At the r2SCAN level, the (10-11) surface of U2PN2 [P-3m1] (8.7 Å film) shows a spin polarisation near the Fermi level of 98.48 % and a largest spin moment on one atom of 1.925 μB. At the r2SCAN level, a molybdenum-on-bismuth substitution in Ta<sub>3</sub>Bi<sub>2</sub>S<sub>6</sub> (tantalum bismuth sulfide) [P6<sub>3</sub>/mcm] (sublattice concentration 1/8) shows a spin polarisation near the Fermi level of 6.52 %. At the PBEsol level, Zr2Co12P7 [P-6] (remark: doubtful: the average over energy may be far from the value at the Fermi level itself, and can even change the other way) shows a spin polarisation near the Fermi level of -15.76 %. At the HSE06 level, the intermetallic Sc<sub>2</sub>TiZn<sub>6</sub>(10-10) surface [P6/mmm] (film thickness 6.4 Å) (remark: doubtful) shows a spin polarisation near the Fermi level of -53.63 %. According to optB86b-vdW, a (100) film of Ti2In5 (about 10 Å thick, with Cd for the outermost In) has a spin polarisation near the Fermi level of 12.62 % and a largest spin moment on one atom of 0.975 μB. At the HSE12 level, a neutral hafnium-on-iron antisite defect in intermetallic Hf<sub>2</sub>Mn<sub>3</sub>Fe [R-3m] (24-atom host supercell) shows a spin polarisation near the Fermi level of -4.36 %, a net spin moment of the cell of 34.32 μB and a largest spin moment on one atom of 3.476 μB. According to HSE06, the (100) surface of CoGe [Pnma] (5.4 Å film) has a spin polarisation near the Fermi level of 5.51 % and a largest spin moment on one atom of 1.865 μB. According to AM05, a bromine-on-chlorine substitution (6-fold site) in Suzuki-type FeLi<sub>6</sub>Cl<sub>8</sub> (with 12.5% bromine) has a spin polarisation near the Fermi level of -100 %, a net spin moment of the cell of 4 μB and a largest spin moment on one atom of 3.452 μB. According to PBEsol, the (0001) face of EuCd<sub>2</sub>Sb<sub>2</sub> (europium cadmium antimonide) [P-3m1] (film thickness 22.3 Å) has a spin polarisation near the Fermi level of 94.71 % and a largest spin moment on one atom of 6.878 μB. At the v2-sregTM level, a 2D sheet of OsNaOCl<sub>4</sub> [C2/m] (1-layer-thick film) (remark: doubtful) shows a spin polarisation near the Fermi level of -37.67 % and a largest spin moment on one atom of 0.320 μB. At the HISS level, a manganese-on-tantalum substitution (8-fold site) in intermetallic Ta<sub>3</sub>Ru<sub>4</sub>Al [R-3m] (sublattice concentration 1/12) (remark: doubtful) shows a spin polarisation near the Fermi level of 11.33 % and a net spin moment of the cell of 4.263 μB. At the r²SCAN+rVV10 level, P substituting for S (site 4 of 4) in Ta2WVS8 [P-6m2] (1 in 24) (remark: doubtful) shows a spin polarisation near the Fermi level of -15.11 % and a net spin moment of the cell of 6.547 μB.